Calculated properties

Formula & Space group & Case & Functional & Volume [Å³ per atom] \\
\hline
HfTi7O16 & P1 & +1% uniaxial strain along [001] & GFN1-xTB (tight binding) & 9.9 \\